Task: estimate the DD-RSH-CAM result for Bi on Al's site in rhombohedral LaAlO3 in R-3c.
Answer: closest bismuth–oxygen distance, charge state +2 2.00 angstrom, displacement of Bi from the lattice site in charge state +2 0.00 angstrom, closest bismuth–oxygen distance, charge state 0 2.18 angstrom and displacement of Bi from the lattice site in charge state 0 0.01 angstrom